Calculated properties

Ga2NbZr3C2 (11-20) surface (P3m1), 8.1 Å film
functional: HSE06
remark: doubtful: it includes the strain energy of another functional's geometry
surface energy: 2.25 J/m^2

Pd4Ag3 (I4/mmm), (001) surface, 14.0 Å film
functional: r²SCAN
surface energy: 1.03 J/m^2

Sr2CuO3 (Immm), C substituting for O (next to 1 Cu), 1 in 15
functional: WC
DOS near E_F (about ±0.4 eV): 0.270 states/eV per atom

Si6C5Ge (Pm), neutral v_C center (site 4 of 5), 24-atom cell, from the pure elements
functional: HSE06
remark: doubtful: it includes the strain energy of another functional's geometry
energy of formation: 3.29 eV

La8As5P (I-4)
functional: r2SCAN+SOC
DOS near E_F (about ±0.4 eV): 0.840 states/eV per atom

AlGaBAs3 (Pm)
functional: r²SCAN
average volume per atom: 19.5 Å^3/atom

Ti4Ru5Sn (P4/mmm), (101) surface, 9.0 Å film
functional: vdW-DF3-opt1
workfunction: 3.96 eV

Nb3TiC2N2 (100) surface (I4/mmm), 10.9 Å film
functional: LDA
DOS near E_F (about ±0.2 eV): 0.426 states/eV per atom

MnCrVSi (F-43m)
functional: PBEsol+DMFT
largest persistent d-electron local moment in the paramagnet: 0.649 Bohr magnetons
max. instantaneous d moment: 2.023 Bohr magnetons

Cu4PtNb (F-43m), Zn_Cu center, 1 in 16
functional: GGA-PBEsol
DOS near E_F (about ±0.4 eV): 0.476 states/eV per atom

AlGaNi14 (P4/mmm), neutral Al_Ni center (site 3 of 5), 32-atom cell, from the pure elements
functional: GGA-PBEsol
energy of formation: -0.68 eV

MoTiV2O8 (Immm), P_O center (next to 1 Mo, 1 Ti and 1 V), 1 in 24
functional: r2SCAN+D3(BJ)-ATM
remark: doubtful: the average over energy may be far from the value at the Fermi level itself, and can even change the other way
spin polarization near E_F: 87.76 %